Computed values

1. monoclinic O9 Ti1 V3 [Cc]: r²SCAN+U and HSE06 elastic stiffness constant C44 19.3 GPa, elastic stiffness constant C55 41.5 GPa, elastic stiffness constant C66 40.3 GPa, elastic stiffness constant C15 -8.3 GPa, elastic stiffness constant C25 5.0 GPa, elastic stiffness constant C35 10.9 GPa